According to r2SCAN+rVV10, an O atom (in C2F3O2; bonded to C, and to Al of the surface) of the adsorbed product of the step OH* + CF3COOH → O2CCF3* + H2O on hydroxylated α-Al2O3(0001), with 15.3 bridging OH per nm² (coverage 0.73 per nm²) (remark: the product may have lower forms) has a bond length O-C of 1.29 Å, a bond length O-Al (to the surface) of 1.90 Å and a height above the adsorbate-free surface's top heavy atom of 0.3 Å.